Computed values

1. N impurity on the O site at the Pt(110)/β-Ga2O3(100) interface, 1.89×10¹⁴ cm⁻²: HSE (remark: a nearly equal site gives another shift; an idealized interface; the same calculation in r2SCAN failed its lab check on Si and Ge) electron barrier 1.52 eV, hole barrier 2.67 eV